Simulation summary

ordered InSb0.5As0.5 [No. 122] by r2SCAN+rVV10 -> average volume per atom 31 Å³/atom
ZnAg2Sc8 [No. 12] by DFT-r2SCAN -> width of the hyperbolic region 0.00 eV, mean imaginary part of the interband dielectric function from 800 to 2500 nm 40
Mo6W3VNb2 [No. 71] by DFT-r2SCAN -> width of the hyperbolic region 0.00 eV, mean imaginary part of the interband dielectric function from 800 to 2500 nm 36
CaNi4AsP2 [P4/mmm] by DFT-r2SCAN -> CIELAB lightness 69, CIELAB a* -1, b* value 0.00, colour coordinate C* (CIELAB) 1
HfVZn4 [F-43m] by DFT-r2SCAN -> bulk modulus B 121 GPa
Ca2Pt3AgZn4 [P-4m2] by DFT-r2SCAN -> elastic constant C11 115 GPa, elastic constant C12 74.0 GPa, elastic constant C13 95.7 GPa, elastic constant C33 142 GPa, elastic constant C44 27.7 GPa, elastic constant C66 27.8 GPa
Ti2FeNi9 [P4/mmm] by DFT-r2SCAN -> bulk modulus B 213 GPa
V3As2O9 [No. 100] by r2SCAN+U+rVV10 -> elastic constant C11 203 GPa, elastic constant C12 66.4 GPa, elastic constant C13 55.2 GPa, elastic constant C33 34.4 GPa, elastic constant C44 42.7 GPa, elastic constant C66 92.2 GPa